{"compound": "bare Co(0001)", "system": "Co atom (in C11H10Co2O5; bonded to 5 C, and to 2 Co of the surface) of the adsorbed product of the step CCTBA → CO* + C11H10Co2O5* (CCTBA dissociates at its Co-C bond), coverage 1.19 per nm²", "method": "r2SCAN on r2SCAN+rVV10 geometries", "remark": "the product may have lower forms", "Bader charge of Co (ground state) [e]": 0.47, "Bader charge of Co (with the core hole, counting its charge) [e]": 0.34, "local spin moment of Co (ground state) [μB]": 0.17, "local spin moment of Co (with the core hole) [μB]": 0.03, "adsorbate's gain of Bader electrons with the core hole (which overstates the charge transfer)": 0.96}